DFT results

1. Pb2GeSe2Te [P3m1]: MACE-MPA-0 (machine-learned potential) volume per atom 29.6 A^3/atom
2. CaMgScAg3 [I4/mmm]: r²SCAN volume per atom 21.1 A^3/atom
3. Nb6WPt [I4/mmm]: r2SCAN-L volume per atom 17.5 A^3/atom
4. Hf2PdPt5 [I4/mmm]: GGA-PBEsol bulk modulus B 250 GPa
5. Ce2N2Se [P-3m1], (0001) biaxial strain, ε = -3%: r²SCAN lowest q = 0 optical phonon frequency ν_opt (minus sign if imaginary) 118.5 cm^-1
6. ZnSe [P42/mnm]: r²SCAN average high-frequency dielectric constant 6.028, long-wavelength refractive index n_∞ averaged over polarisation directions 2.455, birefringence (n_e − n_o) 0.008; vs experiment: ZnSe (cubic, F-43m): refractive index = 2.6 (single crystal, at 633 nm); ZnSe (phase not stated): electronic permittivity = 5.9 (optical dielectric constant)
7. Cd3In2GaAs3S3 [Cm]: r²SCAN ΔE_f -0.61 eV/atom
8. WMo2Cr [P4mm]: GGA-PBEsol DOS near E_F (about ±0.4 eV) 0.660 states/eV per atom
9. K3AgTe [P63/m]: HSE ΔE_f -0.61 eV/atom
10. cubic perovskite BaMoO3 [Pm-3m], under uniaxial strain of +1% in the [001] direction: PET-OMat-S (machine-learned potential) lowest q = 0 optical phonon frequency ν_opt (minus sign if imaginary) 125.3 cm^-1
11. Ag2Sb2O7 [C2/m]: HSE volume per atom 15.3 A^3/atom
12. La2Au [P-3m1]: HSE (remark: doubtful) mean magnitude of the group velocity on the Fermi surface 3.016 10⁵ m/s
13. SrAu2GaSn [I-4m2]: r2SCAN+SOC volume per atom 23.3 A^3/atom
14. Ti4RuCu [P4/mmm], on the lattice of Ti4RuAg: r²SCAN phonon-limited basal-plane resistivity at 300 K 17.81 μΩ cm, phonon contribution to the c-axis resistivity at 300 K 52.05 μΩ cm, electron-phonon mass enhancement parameter λ 0.246, electron MFP at 300 K 7.851 nm
15. Au2ZnSiS2Te2 [C2]: r²SCAN electron effective mass m* 0.25 m0
16. Sc2PtAg [P4/mmm]: SOGGA volume per atom 18.1 A^3/atom